1. a-In-Zn-O (cation ratio In:Zn = 1:2), Zn atom (bonded to 4 O; 3.48 Å from the defect) at an O vacancy holding one H (charge -1; as H on metal; the missing O was bonded to 4 Zn; nearest metals Zn at 1.6 Å, Zn at 1.6 Å, Zn at 1.8 Å, Zn at 2.1 Å and Zn at 3.3 Å): HSE06 on r2SCAN geometries (remark: such values missed their lab check; a learned potential made the glass; it may ionize in a larger cell; metals trap two of the electrons, and in HSE06 such forms are almost never as stable as charge +1; the sign means little, as η is near 1) electric quadrupole interaction constant C_Q(⁶⁷Zn) 17.9 MHz
2. amorphous indium gallium zinc oxide with an atomic ratio of In:Ga:Zn = 1:3:6, Zn atom (bonded to 4 O; 3.59 Å from the defect) at interstitial H (charge -1; as a hydroxyl; nearest metals Zn at 2.4 Å, Ga at 2.4 Å, Ga at 2.6 Å, Ga at 2.8 Å and Zn at 3.1 Å): r²SCAN (remark: such values missed their lab check; a learned potential made the glass; metals trap two of the electrons, and in HSE06 such forms are almost never as stable as charge +1) electric quadrupole interaction constant C_Q(⁶⁷Zn) -17.8 MHz, electric-field-gradient (EFG) asymmetry η 0.72
3. a-Ga-Zn-O (cation ratio Ga:Zn = 1:5), Zn atom (bonded to 4 O; 3.91 Å from the defect) at an O vacancy (charge 0; the missing O was bonded to 1 Ga and 3 Zn; nearest metals Zn at 1.5 Å, Zn at 1.6 Å, Zn at 1.6 Å, Ga at 2.6 Å and Zn at 3.2 Å): r²SCAN (remark: such values missed their lab check; a learned potential made the glass) electric quadrupole interaction constant C_Q(⁶⁷Zn) -19.5 MHz, electric-field-gradient (EFG) asymmetry η 0.23
4. a-Ga-Zn-O (cation ratio Ga:Zn = 1:2), Zn atom (bonded to 4 O at 1.93 to 1.96 Å), melt-quench model no. 7, without defects: HSE06 on r2SCAN geometries (remark: such values missed their lab check; a learned potential made the glass) electric quadrupole interaction constant C_Q(⁶⁷Zn) 8.8 MHz
5. a-In-Zn-O (cation ratio In:Zn = 1:1), Zn atom (bonded to 4 O; 3.32 Å from the defect) at an O vacancy (charge +2; the missing O was bonded to 4 In; nearest metals In at 2.2 Å, In at 2.3 Å, In at 2.4 Å, In at 2.8 Å and Zn at 3.2 Å): HSE06 on r2SCAN geometries (remark: such values missed their lab check; a learned potential made the glass; the sign means little, as η is near 1) electric quadrupole interaction constant C_Q(⁶⁷Zn) -24.3 MHz
6. a-In-Zn-O (cation ratio In:Zn = 1:5), Zn atom (with a share of the trapped electrons; neighbours O at 1.98, 2.00 and 2.18 Å; nearest metal Zn at 2.46 Å; 1.67 Å from the defect) at an O vacancy (charge 0; the missing O was bonded to 4 Zn; nearest metals Zn at 1.7 Å, Zn at 1.7 Å, Zn at 1.8 Å, Zn at 2.4 Å and Zn at 3.2 Å): HSE06 on r2SCAN geometries (remark: such values missed their lab check; a learned potential made the glass) electric quadrupole interaction constant C_Q(⁶⁷Zn) 20.1 MHz, electric-field-gradient (EFG) asymmetry η 0.49
7. a-Ga-Zn-O (cation ratio Ga:Zn = 1:1), Zn atom (bonded to 4 O; 3.23 Å from the defect) at an O vacancy with one H 2.4 Å away (charge -1; as H on metal; the missing O was bonded to 1 Ga and 2 Zn; the metals nearest to the vacant site are Ga at 1.4 Å, Zn at 1.6 Å, Zn at 1.7 Å, Ga at 3.3 Å and Ga at 3.4 Å): HSE06 on r2SCAN geometries (remark: such values missed their lab check; a learned potential made the glass; metals trap two of the electrons) electric quadrupole interaction constant C_Q(⁶⁷Zn) 19.1 MHz
8. a-In-Zn-O (cation ratio In:Zn = 1:3), Zn atom (bonded to 4 O; 2.33 Å from the defect) at interstitial H (charge +1; as a hydroxyl; nearest metals Zn at 2.3 Å, In at 2.5 Å, In at 2.5 Å, In at 2.7 Å and In at 2.8 Å): HSE06 on r2SCAN geometries (remark: such values missed their lab check; a learned potential made the glass) electric quadrupole interaction constant C_Q(⁶⁷Zn) -17.9 MHz